First-principles data

| formula | space group | case | functional | remark | result |
|---|---|---|---|---|---|
| rhombohedral lithium indium oxide (LiInO₂) | R3̄m, no. 166 | - | TM | doubtful | directionally averaged hole effective mass (harmonic mean) 1.107 m0 |
| tetragonal AgPN₂ | I4̄2d, no. 122 | - | PBEsol | without LO-TO splitting | top zone-centre optical mode 1060 cm-1 |
| trigonal BaCa₂Br₆ | P3̄1m, no. 162 | -1.2% uniaxial deformation along [0001] | PET-OMat-S (machine-learned potential) | - | strain energy E_s 0.206 meV/atom; uniaxial stress (tension positive) -0.153 GPa |
| tetragonal Ti₂InSb₃ | P4̄m2, no. 115 | - | OFR2 | - | mean atomic volume 21.5 A^3/atom |
| cubic SrYIr₄ | F4̄3m, no. 216 | - | PBEsol | - | E_f -0.49 eV/atom |
| rhombohedral LiRhF₆ | R3̄, no. 148 | - | PBEsol+SOC | - | DOS near E_F (about ±0.2 eV) 0.680 states/eV per atom; largest local magnetic moment (spin contribution) 1.123 μ_B; maximum on-site orbital magnetic moment (absolute value) 0.230 μ_B |
| cubic TiRh₇ | Fm3̄m, no. 225 | (001) in-plane biaxial strain of +3%, no out-of-plane cell relaxation | r²SCAN | - | average nearest-neighbour interatomic distance 2.734 Å; shortest Rh–X distance (X in the first shell) 2.734 Å; maximum distance from Rh to its first-shell neighbors 2.774 Å |
| tetragonal Nb₃In | P4/mmm, no. 123 | - | HSE06 | doubtful | DOS near E_F (about ±0.2 eV) 0.426 states/eV per atom; average Fermi velocity 3.346 10⁵ m/s |